Calculated properties

crystal, space group, functional, remark, absorption onset (α = 1 μm⁻¹) [eV]
TlLaMo2O8, I-4, "r²SCAN with independent particles and HSE06's gap, where absorption reaches 1 per μm", "by direct transitions alone, 0.18 eV above the indirect gap", 3.22